Simulation summary

C₁₄H₃₆Cd₂Cl₈N₆ in P1̄, no. 2
functional: r2SCAN+rVV10
computed electronic band gap: 4.0 eV

Mg₈IrPt₂ in C2/m, no. 12
functional: r²SCAN
computed electronic band gap: 0.0 eV